Computed values

We ran RPBE//rev-vdW-DF2 on CH₃O(ads) on PF₃-precovered Ru(0001) with a PF₃ areal density of 2.9 × 10^14 cm⁻² (1.02 nm² cell) (remark: the same calculation in rev-vdW-DF2 missed its lab check on clean surfaces) and found that its formation energy relative to CH₄(g), H₂O(g) and H₂(g) is 1.22 eV and its change in E_ads with respect to the pristine surface (positive = less strongly bound) is 0.04 eV.

We ran PBE0-D3(BJ)/SMD//B3LYP-D4 on the breaking of the Ga-As bond in a cluster model of GaAs, Ga(OH)₂(H₂O)-AsH₂, on reaction with HF in the aqueous phase (6 further explicit waters, etchant at 1 mol/L, a path on which the metal first binds the new group) (remark: this method missed its lab check; the metal has fewer neighbors than in many solids, so may react far more easily than its film; the metal may hold too few waters; ωB97M-V's barriers on metals are below measured ones) and found that its Gibbs free energy barrier at 25 °C (largest rise from the reactants or any preceding minimum) is 68.3 kJ mol⁻¹ and its common logarithm of the transition-state theory (TST) rate per bond per second in 1 molar etchant at 25 °C is 0.8.

We ran DD-RSH-CAM on interstitial N in GaAlSb2 (space group P-4m2) (an ordered alloy) and found that its nearest-neighbor N-Al distance (charge state +1) is 1.82 Å, its nearest-neighbor N-Al distance (charge state 0) is 1.81 Å and its nearest-neighbor N-Al distance (charge state -1) is 1.80 Å.

When an ordinary Hf-O bond near the o-phase Hf₀.₅Zr₀.₅O₂(100)/a-SiO₂ interface (0.2 Å into the orthorhombic Hf0.5Zr0.5O2 from interface 1, total charge 0, reaction: among the atoms of Hf-O + HF, a step that breaks Zr-O, Hf-O, Hf-O, Hf-O, Si-O and F-H and forms Zr-O, Hf-O, Hf-O, Si-F and O-H) is calculated with r2SCAN+rVV10 + transition-state theory with a kT/h prefactor (remark: one path at one site in one model; a more direct path may be much lower; an end point may not be fully relaxed; not checked against measurements), the log10 of the ZPE-corrected forward rate constant in s⁻¹ at 125 °C is -5.0 and the log10 of the ZPE-corrected forward rate constant in s⁻¹ at 400 °C is 2.5.